DFT results

Hf2ScN (P63/mmc) | HSE06 | volume per atom: 17.7 Å³/atom